ordered zincblende In₀.₅Ga₀.₅As [P4̄m2, tetragonal], diffusion of As-site Te via As vacancies, q = +2 by hybrid DFT (HSE06) (remark: The guest and the vacancy have formal charges of one sign, so they may repel, and be kept together only by the definition; In r2SCAN, at the highest saddle, a mostly filled level lies 0.22 eV above the host's conduction edge, so with that method's gap the defect may not hold this charge there) → migration energy in the (0 0 1) plane 2.57 eV